First-principles data

An In atom (bonded to 6 O at 2.12 to 2.45 Å) in amorphous In-Ga oxide (In:Ga = 3:1) (defect-free, quenched sample 2) was studied in r2SCAN with semicore states (remark: such values missed their lab check, which had only other elements; a learned potential made the glass), where its ¹¹⁵In NMR quadrupolar coupling parameter C_Q equals -162 MHz.
Within LAK on r2SCAN geometries, an In atom (bonded to 5 O at 2.05 to 2.23 Å) in low-density amorphous structure of InGaZnO<sub>4</sub> at 5.24 grams per cubic centimetre (undefected host, quenched structure no. 2) (remark: such values missed their lab check, which had only other elements; a learned potential made the glass) is found to have a ¹¹⁵In NMR quadrupolar coupling parameter C_Q of 239 MHz.